Computed values

r2SCAN with HSE06 band edges run on Pb2ZrTiO6 (lead zirconate titanate 50/50) in #99, Pb_Zr center, under the most favorable growth conditions for the defect finished: energy of formation for net charge 0 with the electron chemical potential at the VBM = 0.80 eV
r2SCAN with HSE06 band edges run on Ba2Nb2O7 in #36, La_Ba center, 4a position (0, 0.2, 0.43), optimal growth conditions for forming this defect (remark: further charges may be stable) finished: energy of formation for net charge +1 with the electron chemical potential at the VBM = -3.65 eV
r2SCAN with HSE06 band edges run on GaNbO4 (gallium orthoniobate) in #12, Nb_Ga center, under the most favorable growth conditions for the defect (remark: further charges may be stable) finished: energy of formation for net charge +2 with the electron chemical potential at the VBM = -7.10 eV, energy of formation for net charge +1 with the electron chemical potential at the VBM = -3.22 eV, energy of formation for net charge 0 with the electron chemical potential at the VBM = 1.11 eV, energy of formation for net charge -1 with the electron chemical potential at the VBM = 5.85 eV, energy of formation for net charge -2 with the electron chemical potential at the VBM = 10.71 eV
r2SCAN with HSE06 band edges run on Na3SbO3 in I-43m, F on O's site, in the growth that favours it most finished: energy of formation for net charge +1 with the electron chemical potential at the VBM = -0.58 eV
r2SCAN with HSE06 band edges run on Zn3(AsO4)2 (zinc orthoarsenate) in #14, O_i center, under the most favorable growth conditions for the defect finished: energy of formation for net charge +2 with the electron chemical potential at the VBM = -0.46 eV, energy of formation for net charge +1 with the electron chemical potential at the VBM = 1.14 eV, energy of formation for net charge 0 with the electron chemical potential at the VBM = 2.79 eV, energy of formation for net charge -1 with the electron chemical potential at the VBM = 5.76 eV, energy of formation for net charge -2 with the electron chemical potential at the VBM = 8.39 eV
r2SCAN with HSE06 band edges run on Zr3SiO8 in #121, Nb_Zr center, 4d site at (0, 0.5, 0.25), at the chemical potential limit giving the lowest defect formation energy finished: energy of formation for net charge +1 with the electron chemical potential at the VBM = -3.59 eV, energy of formation for net charge 0 with the electron chemical potential at the VBM = 0.47 eV, energy of formation for net charge -1 with the electron chemical potential at the VBM = 5.04 eV
r2SCAN with HSE06 band edges run on zircon-type ScVO4 in I41/amd, interstitial Sc, in the growth that favours it most (remark: further charges may be stable) finished: energy of formation for net charge +1 with the electron chemical potential at the VBM = 0.64 eV
r2SCAN with HSE06 band edges run on CaAlTaO5 in #15, Ta_Al center, under the most favorable growth conditions for the defect (remark: further charges may be stable) finished: energy of formation for net charge 0 with the electron chemical potential at the VBM = 1.69 eV
r2SCAN+rVV10 with HSE06 band edges run on C12H6Li2O4 in P21/c, F on O's site, site 4e at 0.1 0.67 0.57, in equilibrium with the phases into which the crystal would decompose (remark: further charges may be stable) finished: energy of formation for net charge +1 with the electron chemical potential at the VBM = 0.57 eV
r2SCAN with HSE06 band edges run on Sc6WO12 in R-3, interstitial Sc, in the growth that favours it most (remark: further charges may be stable) finished: energy of formation for net charge +1 with the electron chemical potential at the VBM = 1.06 eV
r2SCAN+rVV10 with HSE06 band edges run on ilmenite-type TiSnO3 in R-3, interstitial H, in the growth that favours it most (remark: further charges may be stable) finished: energy of formation for net charge +1 with the electron chemical potential at the VBM = 0.22 eV
r2SCAN with HSE06 band edges run on CdZnO2 in #33, Pr_Cd center, under the most favorable growth conditions for the defect (remark: further charges may be stable) finished: energy of formation for net charge 0 with the electron chemical potential at the VBM = -0.07 eV
r2SCAN with HSE06 band edges run on Ca4NiO6 in #167, Cl_O center, chemical potentials set by the host's decomposition products (remark: further charges may be stable) finished: energy of formation for net charge +1 with the electron chemical potential at the VBM = 0.63 eV, energy of formation for net charge -1 with the electron chemical potential at the VBM = 6.36 eV
r2SCAN with HSE06 band edges run on Ti2O(PO4)2 in #2, Ta_Ti center, Wyckoff position 2i (0.28, 0.77, 0.15), at the chemical potential limit that most favours the defect (remark: further charges may be stable) finished: energy of formation for net charge 0 with the electron chemical potential at the VBM = 0.39 eV
r2SCAN with HSE06 band edges run on Na3Cd2AsO6 in #12, Li_Cd center, under the most favorable growth conditions for the defect (remark: further charges may be stable) finished: energy of formation for net charge 0 with the electron chemical potential at the VBM = 0.99 eV
r2SCAN with HSE06 band edges run on orthorhombic tungstic oxide in #60, Cl_O center, Wyckoff 8d, x = 0.22, y = 0.49, z = 0.01, optimal growth conditions for forming this defect (remark: further charges may be stable) finished: energy of formation for net charge 0 with the electron chemical potential at the VBM = 1.02 eV